NbSc2LiN4 in Fmm2, substitutional O impurity at the N site (O(N)) (next to 1 Li, 1 Nb and 4 Sc), 1 in 16 | DFT-HSE06 | substitution energy: -2.53 eV
Sn2ZrHf2Se10 in P-1, substitutional Sb impurity at the Se site (Sb(Se)) (next to 1 Hf and 2 Sn), 1 in 20 | r²SCAN+D3(BJ)-ATM (remark: doubtful: it includes the strain energy of another functional's geometry) | substitution energy: 1.49 eV
cubic FeBaO3, substitutional Cs impurity at the Ba site (Cs(Ba)), 1 in 8 | DFT-r2SCAN | substitution energy: 6.00 eV
SnGeSe4, Bi substituting for Sn in a sheet, 1 in 4 | WC (remark: doubtful: it includes the strain energy of another functional's geometry) | substitution energy: 0.75 eV
vacancy-ordered double perovskite cesium tellurium bromide, substitutional I impurity at the Br site (I(Br)), 1 in 24 | optPBE-vdW | substitution energy: 0.40 eV
YNi5B2 in Immm, Zr substituting for Y, 1 in 4 | DFT-HSE06 | substitution energy: 0.11 eV
AlGa6Sb7 in Imm2, substitutional In impurity at the Ga site (In(Ga)) (site 2 of 3), 1 in 12 | DFT-HSE06 | substitution energy: 0.15 eV
ZnLaMg in P31m, substitutional Ni impurity at the Zn site (Ni(Zn)) (next to 6 La and 3 Mg), 1 in 9 | SevenNet-0 (machine-learned potential) | substitution energy: 0.00 eV
D022 titanium trialuminide, substitutional Co impurity at the Al site (Co(Al)) (site 1 of 2), 1 in 27 | DFT-HSE06 | substitution energy: 0.72 eV
wolframite-type GaTaO4 in P2/c, Na substituting for Ga, 1 in 4 | DFT-HSE06 (remark: doubtful: it includes the strain energy of another functional's geometry) | substitution energy: 5.92 eV
ordered AlP0.5As0.5 in P-6m2, substitutional Si impurity at the As site (Si(As)), 1 in 9 | r²SCAN+SOC (remark: doubtful: it includes the strain energy of another functional's geometry) | substitution energy: 1.65 eV
Ti3Sn in Pm-3m, Na substituting for Sn, 1 in 8 | optB88-vdW (remark: doubtful: it includes the strain energy of another functional's geometry) | substitution energy: 3.24 eV
TbCu4In in F-43m, Pd substituting for Cu, 1 in 16 | DFT-PBEsol | substitution energy: -0.74 eV
Ga3NiCo2 in P4/mmm, substitutional Ir impurity at the Co site (Ir(Co)), 1 in 8 | GAM (remark: doubtful: it includes the strain energy of another functional's geometry) | substitution energy: -0.35 eV
Pd3CoSi4 in Pm, substitutional Al impurity at the Co site (Al(Co)), 1 in 4 | OFR2 (remark: doubtful: it includes the strain energy of another functional's geometry) | substitution energy: 1.89 eV
TaWS4 in Pmmn, V substituting for Ta, 1 in 4 | rVV10 | substitution energy: 0.58 eV